First-principles data

When an In atom (bonded to 4 O and 1 H; to 6 O without the defect; 1.92 Å from the defect) at interstitial H (charge -1; as H on metal; nearest metals In at 1.9 Å, In at 1.9 Å, In at 2.5 Å, In at 3.1 Å and In at 3.4 Å) in amorphous indium zinc oxide with an atomic In:Zn ratio of 2:1 is calculated with r2SCAN (remark: such values missed their lab check, which had only other elements; a learned potential made the glass; the structure isn't a minimum in HSE06; usually not the lowest form at this charge; includes a lasting rearrangement of the glass), the ¹¹⁵In C_Q is 218 MHz and the electric field gradient asymmetry parameter is 0.28.

We ran r2SCAN on an In atom (bonded to 6 O; 2.68 Å from the defect) at interstitial H (charge -1; as a hydroxyl; nearest metals In at 2.6 Å, In at 2.6 Å, In at 2.7 Å, In at 2.7 Å and In at 3.1 Å) in amorphous indium gallium oxide with an atomic In:Ga ratio of 3:1 (remark: such values missed their lab check, which had only other elements; a learned potential made the glass; metals trap two of the electrons, and in HSE06 such forms are almost never as stable as charge +1; includes a lasting rearrangement of the glass) and found that its ¹¹⁵In C_Q is 213 MHz and its electric field gradient asymmetry parameter is 0.58.

We ran LAK on r2SCAN geometries on an In atom (bonded to 6 O; 3.79 Å from the defect) at an O vacancy holding one H (charge +1; as H on metal; the missing O was bonded to 4 In; nearest metals In at 2.1 Å, In at 2.1 Å, In at 2.4 Å, In at 2.5 Å and In at 3.5 Å) in non-crystalline In<sub>2</sub>O<sub>3</sub> (remark: such values missed their lab check, which had only other elements; a learned potential made the glass) and found that its ¹¹⁵In C_Q is 169 MHz.

When an In atom (bonded to 6 O; 2.61 Å from the defect) at interstitial H (charge +1; as a hydroxyl; nearest metals Ga at 2.4 Å, Ga at 2.5 Å, In at 2.6 Å, In at 2.6 Å and In at 2.7 Å) in amorphous indium gallium oxide with an atomic In:Ga ratio of 1:1 is calculated with HSE06 on r2SCAN geometries (remark: such values missed their lab check, which had only other elements; a learned potential made the glass; the sign means little, as η is near 1), the ¹¹⁵In C_Q is -267 MHz.

When an In atom (with a share of the trapped electrons; neighbours O at 2.11, 2.14, 2.29, 2.37 and 2.38 Å; nearest metal In at 2.89 Å; 1.94 Å from the defect) at an O vacancy (charge 0; the missing O was bonded to 3 In; nearest metals In at 1.6 Å, In at 1.9 Å, In at 2.3 Å, In at 3.3 Å and In at 3.5 Å) in amorphous indium gallium oxide with an atomic In:Ga ratio of 2:1 is calculated with r2SCAN (remark: such values missed their lab check, which had only other elements; a learned potential made the glass), the ¹¹⁵In C_Q is 284 MHz and the electric field gradient asymmetry parameter is 0.60.

We ran LAK on r2SCAN geometries on an In atom (bonded to 5 O; 3.46 Å from the defect) at interstitial H (charge -1; as a hydroxyl; nearest metals In at 2.4 Å, In at 2.7 Å, In at 2.8 Å, In at 2.8 Å and Zn at 3.2 Å) in amorphous indium zinc oxide with an atomic In:Zn ratio of 5:1 (remark: such values missed their lab check, which had only other elements; a learned potential made the glass; it may ionize in a larger cell; metals trap two of the electrons, and in HSE06 such forms are almost never as stable as charge +1; includes a lasting rearrangement of the glass; the sign means little, as η is near 1) and found that its ¹¹⁵In C_Q is -101 MHz.

We ran HSE06 on r2SCAN geometries on an In atom (bonded to 5 O at 2.11 to 2.26 Å) in a-InGaZnO (In:Ga:Zn = 10:1:1) (quenched structure 5, no defects) (remark: such values missed their lab check, which had only other elements; a learned potential made the glass) and found that its ¹¹⁵In C_Q is 155 MHz.

We ran r2SCAN on an In atom (bonded to 6 O; 2.77 Å from the defect) at interstitial H (charge +1; as a hydroxyl; nearest metals Ga at 2.5 Å, In at 2.6 Å, In at 2.7 Å, In at 2.8 Å and In at 2.8 Å) in a-InGaZnO (In:Ga:Zn = 3:2:1) (remark: such values missed their lab check, which had only other elements; a learned potential made the glass) and found that its ¹¹⁵In C_Q is -186 MHz and its electric field gradient asymmetry parameter is 0.40.